Simulation summary

Calculations on Ni substituting for Ag in LaYAgZn (space group F-43m) (1 in 8) with r2SCAN+rVV10 (remark: doubtful: it includes the strain energy of another functional's geometry) yield an energy of substitution of 0.11 eV.

Calculations on a Ti dopant on a Nb site (14-fold site) in MoNb2Ta2W7 (space group P3m1, No. 156) (1 of 6 replaced) with HSE06 yield an energy of substitution of 0.24 eV.

With HSE06, we obtain for Ag substituting for Rh in Sc4RhNi2Zn (space group R-3m) (1 in 4) an energy of substitution of 2.25 eV.

With PBEsol, we obtain for an As dopant on a P site in Fe2P4Sr (space group I4/mmm, No. 139) (1 of 16 replaced) an energy of substitution of 0.77 eV.

Calculations on a Fe dopant on a Pd site (site 1 of 5) in AgNbPd14 (space group P4/mmm, No. 123) (1 of 28 replaced) with HSE06 yield an energy of substitution of -1.28 eV.

With r2SCAN, we obtain for a Sc dopant on a La site in anti-ThCr2Si2-type BiLa2O2 (1 of 10 replaced) an energy of substitution of 0.68 eV.

With HSE06, we obtain for a Li dopant on a Hg site in Ga2HgSe3Te (space group P1, No. 1) (1 of 5 replaced) (remark: doubtful: it includes the strain energy of another functional's geometry) an energy of substitution of -0.43 eV.

With optB88-vdW, we obtain for a Pt dopant on a Se site (site 2 of 2) in ε-GaSe (1 of 16 replaced) (remark: doubtful: it includes the strain energy of another functional's geometry) an energy of substitution of 1.61 eV.